HSE06 predicts that orthorhombic Cd₃Li₄P₄Zn (Pmn2₁) has a calculated smallest direct band-gap energy E_g,dir of 1.30 eV. r2SCAN+rVV10 predicts that Sc(SO4)Cl (P4/nmm) has a volume per atom of 15.1 Å3/atom.